Formula; Space group; Functional; Remark; Result
La-Y-Co-In compound La3YCo2In2; Cm, #8; PET-OMat-S (machine-learned potential); -; "G_H 20.19 GPa; Hill Young's modulus E_H 52.70 GPa; ω_max(Γ) of the simulation cell 156.9 cm⁻¹; E_mix (ref. La2CoIn and Y2CoIn, both Cmcm) 4.263 meV per atom; Poisson's ratio (Voigt–Reuss–Hill average) 0.305; speed of sound (longitudinal, polycrystalline) 3.292 km/s"
Zr-Co-Zn-Hg compound Zr3Co3ZnHg2; Amm2, #38; DFT-r2SCAN; doubtful; "G_H 52.17 GPa; Hill Young's modulus E_H 137.1 GPa; ω_max(Γ) of the simulation cell 254.8 cm⁻¹; Poisson's ratio (Voigt–Reuss–Hill average) 0.314; speed of sound (longitudinal, polycrystalline) 4.386 km/s; transverse acoustic velocity v_T in polycrystalline form 2.285 km/s"
Tl2PbI4 (thallium lead iodide); C2/m, #12; DFT-PBEsol; -; "G_H 3.54 GPa; Hill Young's modulus E_H 9.48 GPa; Poisson's ratio (Voigt–Reuss–Hill average) 0.337; speed of sound (longitudinal, polycrystalline) 1.517 km/s; transverse acoustic velocity v_T in polycrystalline form 0.752 km/s"
MgGa2GeN4; I-42m; PET-OMat-S (machine-learned potential); -; "G_H 93.95 GPa; Hill Young's modulus E_H 234.5 GPa; C11 238.8 GPa; C12 108.5 GPa; C13 121.0 GPa; C33 217.2 GPa"
Nb-Sn compound NbSn2; I4/mcm, #140; PET-OMat-S (machine-learned potential); -; "G_H 53.93 GPa; Hill Young's modulus E_H 134.2 GPa; C11 167.3 GPa; C12 62.27 GPa; C13 34.88 GPa; C33 187.1 GPa"
Hf3ZrPd4Ge4 (hafnium zirconium palladium germanide); Pm, #6; DFT-r2SCAN; -; "G_H 82.65 GPa; Hill Young's modulus E_H 212.6 GPa; E_mix (ref. ZrPdGe and HfPdGe, both Pnma) -0.041 meV per atom; Poisson's ratio (Voigt–Reuss–Hill average) 0.286; speed of sound (longitudinal, polycrystalline) 5.005 km/s; transverse acoustic velocity v_T in polycrystalline form 2.738 km/s"
Ca-Sc-Ta-Ir compound CaScTaIr2; I-4m2, #119; PET-MAD-S 1.6 (machine-learned potential); -; "G_H 31.51 GPa; Hill Young's modulus E_H 86.72 GPa; C11 158.8 GPa; C12 86.61 GPa; C13 94.69 GPa; C33 185.6 GPa"
Sr-Mg-In compound Sr3MgIn2; P4/mmm, #123; PET-OMat-S (machine-learned potential); doubtful: it relaxed to a cell whose proportions differ from the given one's by over 8%; "G_H 17.80 GPa; Hill Young's modulus E_H 43.45 GPa; C11 41.90 GPa; C12 17.63 GPa; C13 18.64 GPa; C33 39.29 GPa"
Ti-In-Al compound Ti3In3Al2; P-62m, #189; PET-OMat-S (machine-learned potential); -; "G_H 49.78 GPa; Hill Young's modulus E_H 124.8 GPa; C11 131.8 GPa; C12 54.31 GPa; C13 61.51 GPa; C33 145.2 GPa"
Ag2Al2Se3Te; C2, #5; DFT-PBEsol; -; "G_H 17.85 GPa; Hill Young's modulus E_H 48.58 GPa; Poisson's ratio (Voigt–Reuss–Hill average) 0.360"
Zr-Au-Al-Ga compound Zr4Au4Al3Ga; P-43m, #215; MACE-MPA-0 (machine-learned potential); -; "G_H 43.10 GPa; Hill Young's modulus E_H 113.8 GPa; ω_max(Γ) of the simulation cell 248.0 cm⁻¹; E_mix (ref. ZrAuGa and ZrAuAl, both F-43m) -0.799 meV per atom; Poisson's ratio (Voigt–Reuss–Hill average) 0.321; speed of sound (longitudinal, polycrystalline) 4.381 km/s"
SrRh2SiAs; I4mm, #107; SevenNet-0 (machine-learned potential); -; "G_H 28.38 GPa; Hill Young's modulus E_H 77.52 GPa; C11 149.8 GPa; C12 80.26 GPa; C13 74.77 GPa; C33 116.0 GPa"
InAl3P4 (indium aluminum phosphide); Pmm2, #25; DFT-r2SCAN; -; "G_H 47.16 GPa; Hill Young's modulus E_H 119.4 GPa; Poisson's ratio (Voigt–Reuss–Hill average) 0.266; Vickers hardness (empirical model) 7.121 GPa; speed of sound (longitudinal, polycrystalline) 6.948 km/s; transverse acoustic velocity v_T in polycrystalline form 3.923 km/s"
Sn4S5 (tin sulfide); I4/m, #87; PET-OMAD-S (machine-learned potential); -; "G_H 20.59 GPa; Hill Young's modulus E_H 54.59 GPa; C11 88.00 GPa; C12 27.55 GPa; C13 30.80 GPa; C33 119.6 GPa"
SnSiGe2C; Cm, #8; PET-OMAD-S (machine-learned potential); -; "G_H 40.84 GPa; Hill Young's modulus E_H 106.0 GPa; ω_max(Γ) of the simulation cell 608.8 cm⁻¹; E_mix (ref. SnSi3C and SnGe3C, both Cm) 39.44 meV per atom; Poisson's ratio (Voigt–Reuss–Hill average) 0.298; Vickers hardness (empirical model) 6.167 GPa"
Mn-Rh-Pd compound Mn6Rh5Pd; Cmmm, #65; MACE-MPA-0 (machine-learned potential); -; "G_H 70.24 GPa; Hill Young's modulus E_H 186.8 GPa; Poisson's ratio (Voigt–Reuss–Hill average) 0.330; speed of sound (longitudinal, polycrystalline) 5.490 km/s; transverse acoustic velocity v_T in polycrystalline form 2.769 km/s; elastic-constant Debye temperature T_D 380.3 K"